Calculated properties

With DFT-r2SCAN, we obtain for O₂ as a molecular interstitial in an amorphous InGaZnO₄ model obtained by cooling at 3 K ps⁻¹ (charge -2, as a peroxide ion, with O bonded to Zn at 1.92 Å, In at 2.10 Å, and O bonded to Zn at 1.95 Å, In at 2.26 Å, In at 2.48 Å) (remark: a learned potential made the glass) a O-O bond length of 1.484 Å, a highest harmonic wavenumber of the defect's atoms, with the host held of 888 cm-1 and a mean Bader charge of that O of -0.71 e.